| Formula | Space group | Functional | Result |
|---|---|---|---|
| LaIr3B | Pm-3m | PET-OMat-S (machine-learned potential) | V/N 16 Å3/atom |
| Tl2MnNiF7 | Imma | PBE+U | formation energy per atom -2.4 eV per atom |